Computed values

hybrid DFT (HSE06) run on triclinic Hf2NbV5S12 (P1, #1) finished: mean V–neighbor distance (9 nearest neighbors) = 2.597 Å